Calculated properties

cubic In2O3, Ag dopant on an In site (Ag_{In}), charge +1, spin 1/2, on the In site with 6 O at a mean 2.18 Å, about Ci symmetry, nucleus: In with 6 O at 2.12 to 2.26 Å, 3.34 Å from the atom with the most spin, mean of 2 alike by DD-PBE0 on HSE06 geometries => quadrupolar coupling constant C_Q of ¹¹⁵In 145 MHz, site spin magnetisation (Voronoi-cell integration) -0.001 electrons